Formula	Symmetry	Theory	Bulk modulus B [GPa]
La2Lu3ZrGa4	C222	r2SCAN	65
Cs2Na2PoTe	Imma	PBEsol	15